| compound | symmetry | theory | remark | net magnetic moment μ [μB/atom] |
|---|---|---|---|---|
| Li6Cu9(PO4)8 | P-1 | r2SCAN+U | the magnetic order is undecided | 0.02 |